r2SCAN and r2SCAN+rVV10 gives W₂MoS₆ (P-6m2) an ordinary refractive index of 3.647 and a refractive index for polarisation parallel to the c-axis of 2.210.

r2SCAN gives Zn2OS (I-42d) an ordinary refractive index of 2.269 and a refractive index for polarisation parallel to the c-axis of 2.280.

r2SCAN gives MgGaAlSe₄ (I-4) an ordinary refractive index of 2.322 and a refractive index for polarisation parallel to the c-axis of 2.369.

r2SCAN predicts that ZnBeS₂ (R3m) has an ordinary refractive index of 2.267 and a refractive index for polarisation parallel to the c-axis of 2.296.

r2SCAN gives NaTlF₄ (P3₁21) an ordinary refractive index of 1.620 and a refractive index for polarisation parallel to the c-axis of 1.612.

r2SCAN gives AgBi₂SbS₆ (R3) an ordinary refractive index of 3.367 and a refractive index for polarisation parallel to the c-axis of 3.182.

r2SCAN and r2SCAN+rVV10 predicts that ordered Ga₀.₅Al₀.₅Sb (I-42d) has an ordinary refractive index of 3.497 and a refractive index for polarisation parallel to the c-axis of 3.481.

r2SCAN and r2SCAN+rVV10 predicts that CdS (P6₃mc) has an ordinary refractive index of 2.335 and a refractive index for polarisation parallel to the c-axis of 2.338. Experiment gives CdS (greenockite, P63mc) a refractive index of 2.506 (at 589 nm, in the basal plane, 293 K). Experiment gives CdS (phase not stated) a refractive index of 2.48 (along c, hexagonal 6mm).

r2SCAN predicts that InAlS₃ (Cmc2₁) has a n (E ∥ a) of 2.405, a n (E ∥ b) of 2.181 and a refractive index for polarisation parallel to the c-axis of 2.413.

r2SCAN and r2SCAN+rVV10 predicts that PtO₂ (P6₃mc) has an ordinary refractive index of 3.100 and a refractive index for polarisation parallel to the c-axis of 1.892.

r2SCAN and r2SCAN+rVV10 predicts that LiInSe2 (Pna21) has a n (E ∥ a) of 2.310, a n (E ∥ b) of 2.278 and a refractive index for polarisation parallel to the c-axis of 2.321. Measurements on it find a refractive index of 2.6035 (single crystal, at 500 nm, greatest principal value, as-grown crystal, n_Z) and a refractive index of 2.3818 (single crystal, at 650 nm, least principal value, as-grown crystal, n_X).

r2SCAN and r2SCAN+rVV10 gives Ag₃VSeS₃ (R3m) an ordinary refractive index of 2.405 and a refractive index for polarisation parallel to the c-axis of 2.348.

r2SCAN gives CaY2ZrO6 (R3) an ordinary refractive index of 1.985 and a refractive index for polarisation parallel to the c-axis of 1.930.

r2SCAN predicts that La3ZnAlS7 (P63) has an ordinary refractive index of 2.507 and a refractive index for polarisation parallel to the c-axis of 2.416.

r2SCAN gives defect chalcopyrite CdGa₂Se₄ an ordinary refractive index of 2.572 and a refractive index for polarisation parallel to the c-axis of 2.578.

r2SCAN gives SrSbAsO₆ (P312) an ordinary refractive index of 1.862 and a refractive index for polarisation parallel to the c-axis of 1.693.